Calculated properties

[r2SCAN+U and HSE06] Co2LiO10P3 in #11: ε_s = 7.2
[r2SCAN+U and HSE06] F6FeNb in #2: ε_s = 6.4
[r2SCAN+U and HSE06] Mg3MnO4 in #139: ε_s = 12.4
[DFT (r2SCAN)] Mg3O4Zn in #166: ε_s = 12.5
[DFT (r2SCAN)] Ag2BInSe4 in #82: ε_s = 11.3
[DFT (r2SCAN)] RhSnS in P21/c: ε_s = 33.8
[DFT (r2SCAN)] Lu6O12W in #148: ε_s = 23.7
[r2SCAN+U and HSE06] Ca2NiTe4O10Cl2 in P-1: ε_s = 15.2
[DFT (r2SCAN)] CuGaSSe in #24: ε_s = 10.8
[DFT (r2SCAN)] cobalt triantimonide (CoSb3) in #204: ε_s = 33.9
[r2SCAN and HSE06] Lu2CuB4O10 in P21/c: ε_s = 10.0
[r2SCAN and r2SCAN+rVV10] AsKSe2 in #9: ε_s = 7.9
[r2SCAN and r2SCAN+rVV10] BaCuLaSe3 in #62: ε_s = 13.7
[r2SCAN and r2SCAN+rVV10] FeC6N6H4 in #14: ε_s = 4.7
[DFT (r2SCAN)] Ag2AlS4Sb in #1: ε_s = 15.0
[DFT (r2SCAN)] BGaO4Sn in #62: ε_s = 12.3